Computed values

Within PBE0-1/3, Al2BiSbO8 (Cmmm, No. 65) is found to have a theoretical ε(lowest unoccupied) − ε(highest occupied) of 3.667 eV. Within r²SCAN, a neutral Ga monovacancy in gallium(III) antimonide (GaSb) (R-3m, No. 166) (28-atom cell) is found to have a theoretical ε(lowest unoccupied) − ε(highest occupied) of 0.000 eV. Within PBEsol, a neutral P monovacancy (site 1 of 3) in In3P2As (C2, No. 5) (36-atom cell) (remark: doubtful: it relaxed to a cell whose proportions differ from the given one's by over 8%) is found to have a theoretical ε(lowest unoccupied) − ε(highest occupied) of 0.000 eV. A neutral Cu interstitial defect in ordered Hf0.5Zr0.5SnS4 (P2/m, No. 10) (24-atom cell) was studied in SCAN+rVV10, where its theoretical ε(lowest unoccupied) − ε(highest occupied) equals 0.000 eV. Within HSE06, a neutral Pb-on-Se antisite (site 2 of 2) in ordered PbS0.25Se0.75 (Imm2, No. 44) (32-atom cell) is found to have a theoretical ε(lowest unoccupied) − ε(highest occupied) of 0.000 eV. Within HSE06, F replacing O (site 1 of 2) in Na5NpO6 (C2/m, No. 12) (1 in 18) is found to have a theoretical ε(lowest unoccupied) − ε(highest occupied) of 2.878 eV, a cell spin magnetic moment of 1 μB and a largest local spin magnetic moment μ_spin of 1.238 μB. Mg substituting for Zn (site 3 of 3) in CdHg4Zn3S8 (P3m1) (1 in 9) was studied in AM05, where its theoretical ε(lowest unoccupied) − ε(highest occupied) equals 0.195 eV. B replacing Si (site 1 of 5) in ordered Sn0.1875Si0.3125Ge0.5 (P3m1, No. 156) (1 in 15) was studied in r²SCAN, where its theoretical ε(lowest unoccupied) − ε(highest occupied) equals 0.000 eV.